DFT results

Calculations on Ag1 Al2 Cu2 In2 (space group Amm2) with DFT (LDA) (remark: doubtful: it includes the strain energy of another functional's geometry) yield an energy of mixing from AgCu2Al4 and AgCu2In4 in the I4mm structure of 59.63 meV/atom.